Q: What does r2SCAN+D3(BJ) give for SrLa$_2$Se$_2$F$_4$ (I4/mmm)?
A: The formation energy is -3.67 eV per atom.

Task: estimate the DFT-PBEsol result for RbAuSeTe$_2$ (C2/c).
Answer: formation energy -0.38 eV per atom

Task: estimate the PET-OMat-S (machine-learned potential) result for Pd$_5$ZnSe (P4/mmm).
Answer: formation energy -0.31 eV per atom

Q: What does DFT (LDA) give for KAgH$_2$F$_4$ (I422)?
A: The formation energy is -1.95 eV per atom.